DFT results

## FeRh2In (space group R-3m), +2% biaxial strain in the (0001) plane, other dimensions held
PBEsol results
remark: not the ground state
magnetic moment: 0.0 Bohr magnetons per atom